Simulation summary

| formula | space group | system | theory | remark | magnetization M [Bohr magnetons per atom] |
|---|---|---|---|---|---|
| monoclinic Ni2Pt (100) | C2/m, no. 12 | 15.4 Å thin film | r²SCAN | - | 0.73 |
| hexagonal Fe2Ge (10-10) | P-62m, no. 189 | 17.1 Å thin film | GGA-PBEsol | - | 1.41 |
| Ba2CaRuO6 | Fm-3m | (110) surface, 11.7 Å film | HISS | not the ground state | 0.20 |
| monoclinic SnVSSe3 | Pm, no. 6 | - | BEEF-vdW | - | 0.14 |